Task: estimate the r²SCAN + T-matrix and Boltzmann transport result for Sb on Al's site in alpha-Al2O3 [R-3c] (charge -2, Sb relaxed off the site, no free-carrier scattering, 1e20 defects/cm³, averaged over directions) (remark: this method missed its lab check on dopants that give free carriers; the defect's scattering is probably a little low; may not be converged in the phonon mesh; the change in the bonds probably reaches beyond the atoms calculated).
Answer: lattice thermal conductivity at 300 K with defect scattering from force-constant changes only 27.5 W/m-K

Task: estimate the r²SCAN + T-matrix and Boltzmann transport result for a sodium-for-magnesium substitution (Na<sub>Mg</sub>) in B1 MgO (charge -1, no free-carrier scattering, 1e20 defects/cm³) (remark: this method missed its lab check on dopants that give free carriers; the defect's scattering is probably a little low).
Answer: 300 K lattice thermal conductivity with phonon MFPs boundary-limited to 20 nm 18.4 W/m-K, 300 K lattice thermal conductivity with phonon MFPs boundary-limited to 100 nm 30.3 W/m-K and 300 K lattice thermal conductivity with phonon MFPs boundary-limited to 1000 nm 41.5 W/m-K

Task: estimate the HSE06 (partly with r²SCAN force constants) + T-matrix and Boltzmann transport result for a lithium-for-indium substitution (Li<sub>In</sub>) in zinc blende InAs (charge -2, no free-carrier scattering) (remark: the same calculation in r2SCAN missed its lab check on dopants that give free carriers; the defect's scattering is probably a little low; the change in the bonds probably reaches beyond the atoms calculated).
Answer: phonon thermal conductivity at 300 K and a defect density of 1 × 10¹⁷ cm⁻³ 27.2 W/m-K, lattice thermal conductivity at 300 K for a defect concentration of 1 × 10¹⁸ cm⁻³ 26.8 W/m-K, 300 K lattice thermal conductivity at a defect density of 1E19 cm-3 23.8 W/m-K, phononic thermal conductivity at 300 K with 1 × 10²⁰ defects per cubic centimeter 13.9 W/m-K and phonon thermal conductivity at 300 K and a defect density of 1 × 10²¹ cm⁻³ 5.62 W/m-K

Q: What does PBEsol (partly with r²SCAN force constants) + T-matrix and Boltzmann transport give for a phosphorus-for-carbon substitution (P<sub>C</sub>) in 4H-SiC [P6<sub>3</sub>mc] (4H polytype, quasi-cubic (k) C site, charge +1, no free-carrier scattering, 1e20 defects/cm³) (remark: the same calculation in r2SCAN missed its lab check on dopants that give free carriers; the defect's scattering is probably a little low)?
A: The κ<sub>L</sub> (⊥ c, 300 K) is 287 W/m-K and the κ<sub>L</sub> ∥ c at 300 K is 255 W/m-K.

Q: What does PBEsol (partly with r²SCAN force constants) + T-matrix and Boltzmann transport give for a carbon-for-phosphorus substitution (C<sub>P</sub>) in zinc blende GaP [F-43m] (charge -1, no free-carrier scattering) (remark: the same calculation in r2SCAN missed its lab check on dopants that give free carriers; the defect's scattering is probably a little low)?
A: The phonon thermal conductivity at 300 K and a defect density of 1 × 10¹⁷ cm⁻³ is 96.9 W/m-K, the lattice thermal conductivity at 300 K for a defect concentration of 1 × 10¹⁸ cm⁻³ is 96.5 W/m-K, the 300 K lattice thermal conductivity at a defect density of 1E19 cm-3 is 92.7 W/m-K, the phononic thermal conductivity at 300 K with 1 × 10²⁰ defects per cubic centimeter is 70.8 W/m-K and the phonon thermal conductivity at 300 K and a defect density of 1 × 10²¹ cm⁻³ is 34.7 W/m-K.

Q: What does PBEsol (partly with r²SCAN force constants) + T-matrix and Boltzmann transport give for interstitial F in C [Fd-3m] (charge +1, no free-carrier scattering) (remark: the same calculation in r2SCAN missed its lab check on dopants that give free carriers; from a small supercell, whose images affect the defect strongly; rough, as an atom is too loosely held to be harmonic)?
A: The phonon thermal conductivity at 300 K and a defect density of 1 × 10¹⁷ cm⁻³ is 2310 W/m-K, the lattice thermal conductivity at 300 K for a defect concentration of 1 × 10¹⁸ cm⁻³ is 2250 W/m-K, the 300 K lattice thermal conductivity at a defect density of 1E19 cm-3 is 1840 W/m-K, the phononic thermal conductivity at 300 K with 1 × 10²⁰ defects per cubic centimeter is 930 W/m-K and the phonon thermal conductivity at 300 K and a defect density of 1 × 10²¹ cm⁻³ is 329 W/m-K.

Q: What does HSE06 (partly with r²SCAN force constants) + T-matrix and Boltzmann transport give for a vacant In lattice site in c-In<sub>2</sub>O<sub>3</sub> (S6-symmetric In site, charge -3, no free-carrier scattering) (remark: the same calculation in r2SCAN missed its lab check on dopants that give free carriers; the defect's scattering is probably a little low; a lower structure may have been missed; this charge state may not be the stable one)?
A: The phonon thermal conductivity at 300 K and a defect density of 1 × 10¹⁷ cm⁻³ is 12.7 W/m-K, the lattice thermal conductivity at 300 K for a defect concentration of 1 × 10¹⁸ cm⁻³ is 12.7 W/m-K, the 300 K lattice thermal conductivity at a defect density of 1E19 cm-3 is 12.1 W/m-K and the phononic thermal conductivity at 300 K with 1 × 10²⁰ defects per cubic centimeter is 9.11 W/m-K.

Task: estimate the HSE06 (partly with r²SCAN force constants) + T-matrix and Boltzmann transport result for an antimony-for-gallium substitution (Sb<sub>Ga</sub>) in wurtzite GaN (charge +2, no free-carrier scattering, 1e20 defects/cm³, averaged over directions) (remark: the same calculation in r2SCAN missed its lab check on dopants that give free carriers; the defect's scattering is probably a little low).
Answer: lattice thermal conductivity at 300 K with defect scattering from force-constant changes only 183 W/m-K

Task: estimate the r²SCAN + T-matrix and Boltzmann transport result for a vacant O lattice site in ZnInGaO<sub>4</sub> [R3m] (ordered model, (1 Ga + 3 Zn)-coordinated O site, neutral, 1e20 defects/cm³, averaged over directions) (remark: this method missed its lab check; the real, disordered material conducts heat much less well; a lower structure may have been missed; this charge state may not be the stable one).
Answer: 300 K lattice thermal conductivity with phonon MFPs boundary-limited to 20 nm 4.83 W/m-K, 300 K lattice thermal conductivity with phonon MFPs boundary-limited to 100 nm 7.86 W/m-K and 300 K lattice thermal conductivity with phonon MFPs boundary-limited to 1000 nm 12.9 W/m-K

Task: estimate the PBEsol (partly with r²SCAN force constants) + T-matrix and Boltzmann transport result for a germanium-for-phosphorus substitution (Ge<sub>P</sub>) in c-BP (charge -1, no free-carrier scattering, 1e20 defects/cm³) (remark: the same calculation in r2SCAN missed its lab check on dopants that give free carriers).
Answer: 300 K lattice thermal conductivity with phonon MFPs boundary-limited to 20 nm 27.0 W/m-K, 300 K lattice thermal conductivity with phonon MFPs boundary-limited to 100 nm 60.6 W/m-K and 300 K lattice thermal conductivity with phonon MFPs boundary-limited to 1000 nm 108 W/m-K

Task: estimate the PBEsol (partly with r²SCAN force constants) + T-matrix and Boltzmann transport result for an aluminum-for-indium substitution (Al<sub>In</sub>) in cubic InP [F-43m] (neutral) (remark: the same calculation in r2SCAN missed its lab check).
Answer: phonon thermal conductivity at 300 K and a defect density of 1 × 10¹⁷ cm⁻³ 51.1 W/m-K, lattice thermal conductivity at 300 K for a defect concentration of 1 × 10¹⁸ cm⁻³ 50.5 W/m-K, 300 K lattice thermal conductivity at a defect density of 1E19 cm-3 45.8 W/m-K, phononic thermal conductivity at 300 K with 1 × 10²⁰ defects per cubic centimeter 28.7 W/m-K and phonon thermal conductivity at 300 K and a defect density of 1 × 10²¹ cm⁻³ 12.1 W/m-K

Task: estimate the HSE06 (partly with r²SCAN force constants) + T-matrix and Boltzmann transport result for a fluorine-for-arsenic substitution (F<sub>As</sub>) in cubic AlAs (charge +2, F relaxed off the site, no free-carrier scattering, 1e20 defects/cm³) (remark: the same calculation in r2SCAN missed its lab check on dopants that give free carriers).
Answer: lattice thermal conductivity at 300 K with defect scattering from the mass difference only 61.1 W/m-K

Task: estimate the PBEsol (partly with r²SCAN force constants) + T-matrix and Boltzmann transport result for Zr on Ga's site in zinc-blende GaAs [F-43m] (charge +1, no free-carrier scattering) (remark: the same calculation in r2SCAN missed its lab check on dopants that give free carriers; the defect's scattering is probably a little low; from a small supercell, whose images affect the defect strongly).
Answer: phonon thermal conductivity at 300 K and a defect density of 1 × 10¹⁷ cm⁻³ 35.9 W/m-K, lattice thermal conductivity at 300 K for a defect concentration of 1 × 10¹⁸ cm⁻³ 35.2 W/m-K, 300 K lattice thermal conductivity at a defect density of 1E19 cm-3 30.7 W/m-K, phononic thermal conductivity at 300 K with 1 × 10²⁰ defects per cubic centimeter 19.2 W/m-K and phonon thermal conductivity at 300 K and a defect density of 1 × 10²¹ cm⁻³ 8.14 W/m-K

Task: estimate the PBEsol (partly with r²SCAN force constants) + T-matrix and Boltzmann transport result for a germanium-for-aluminum substitution (Ge<sub>Al</sub>) in wurtzite AlN [P6<sub>3</sub>mc] (charge -1, no free-carrier scattering, 1e20 defects/cm³) (remark: the same calculation in r2SCAN missed its lab check on dopants that give free carriers; the defect's scattering is probably a little low).
Answer: κ<sub>L</sub> (⊥ c, 300 K) 94.9 W/m-K and κ<sub>L</sub> ∥ c at 300 K 95.5 W/m-K

Task: estimate the HSE06 (partly with r²SCAN force constants) + T-matrix and Boltzmann transport result for a magnesium-for-zinc substitution (Mg<sub>Zn</sub>) in wurtzite ZnO (neutral, 1e20 defects/cm³, averaged over directions) (remark: the same calculation in r2SCAN missed its lab check).
Answer: 300 K lattice thermal conductivity with phonon MFPs boundary-limited to 20 nm 10.2 W/m-K, 300 K lattice thermal conductivity with phonon MFPs boundary-limited to 100 nm 20.3 W/m-K and 300 K lattice thermal conductivity with phonon MFPs boundary-limited to 1000 nm 35.3 W/m-K

Q: What does HSE06 (partly with r²SCAN force constants) + T-matrix and Boltzmann transport give for a tin-for-aluminum substitution (Sn<sub>Al</sub>) in zinc blende AlP [F-43m] (charge +1, no free-carrier scattering, 1e20 defects/cm³) (remark: the same calculation in r2SCAN missed its lab check on dopants that give free carriers)?
A: The lattice thermal conductivity at 300 K with defect scattering from the mass difference only is 46.7 W/m-K.

Task: estimate the HSE06 (partly with r²SCAN force constants) + T-matrix and Boltzmann transport result for a germanium-for-silicon substitution (Ge<sub>Si</sub>) in β-Si<sub>3</sub>N<sub>4</sub> (neutral, averaged over directions) (remark: the same calculation in r2SCAN missed its lab check; this method makes the pure crystal's conductivity far too high).
Answer: phonon thermal conductivity at 300 K and a defect density of 1 × 10¹⁷ cm⁻³ 204 W/m-K, lattice thermal conductivity at 300 K for a defect concentration of 1 × 10¹⁸ cm⁻³ 201 W/m-K, 300 K lattice thermal conductivity at a defect density of 1E19 cm-3 179 W/m-K, phononic thermal conductivity at 300 K with 1 × 10²⁰ defects per cubic centimeter 108 W/m-K and phonon thermal conductivity at 300 K and a defect density of 1 × 10²¹ cm⁻³ 44.2 W/m-K

Task: estimate the PBEsol (partly with r²SCAN force constants) + T-matrix and Boltzmann transport result for hydrogen in an interstitial position (H<sub>i</sub>) in m-HfO<sub>2</sub> (charge -1, no free-carrier scattering, averaged over directions) (remark: the same calculation in r2SCAN missed its lab check on dopants that give free carriers; the defect's scattering is probably a little low; the host's anharmonic force constants fit less well than usual).
Answer: phonon thermal conductivity at 300 K and a defect density of 1 × 10¹⁷ cm⁻³ 13.1 W/m-K, lattice thermal conductivity at 300 K for a defect concentration of 1 × 10¹⁸ cm⁻³ 13.1 W/m-K, 300 K lattice thermal conductivity at a defect density of 1E19 cm-3 12.9 W/m-K, phononic thermal conductivity at 300 K with 1 × 10²⁰ defects per cubic centimeter 11.5 W/m-K and phonon thermal conductivity at 300 K and a defect density of 1 × 10²¹ cm⁻³ 7.03 W/m-K

Task: estimate the r²SCAN + T-matrix and Boltzmann transport result for a nitrogen-for-oxygen substitution (N<sub>O</sub>) in corundum-type Ga<sub>2</sub>O<sub>3</sub> (charge -1, no free-carrier scattering, 1e20 defects/cm³, averaged over directions) (remark: this method missed its lab check on dopants that give free carriers; the defect's scattering is probably a little low).
Answer: 300 K lattice thermal conductivity with phonon MFPs boundary-limited to 20 nm 5.84 W/m-K, 300 K lattice thermal conductivity with phonon MFPs boundary-limited to 100 nm 9.07 W/m-K and 300 K lattice thermal conductivity with phonon MFPs boundary-limited to 1000 nm 13.4 W/m-K

Q: What does HSE06 (partly with r²SCAN force constants) + T-matrix and Boltzmann transport give for Si on B's site in cubic BAs [F-43m] (charge +1, no free-carrier scattering, 1e20 defects/cm³) (remark: the same calculation in r2SCAN missed its lab check on dopants that give free carriers)?
A: The lattice thermal conductivity at 300 K with defect scattering from the mass difference only is 920 W/m-K and the lattice thermal conductivity at 300 K with defect scattering from force-constant changes only is 340 W/m-K.

Q: What does PBEsol (partly with r²SCAN force constants) + T-matrix and Boltzmann transport give for oxygen in an interstitial position (O<sub>i</sub>) in zinc blende GeSi (ordered model, neutral, 1e20 defects/cm³) (remark: the same calculation in r2SCAN missed its lab check; from a small supercell, whose images affect the defect strongly; the real, disordered material conducts heat much less well; rough, as an atom is too loosely held to be harmonic)?
A: The LTC at 300 K with the defect modelled as massless and altering only the interatomic force constants is 60.2 W/m-K.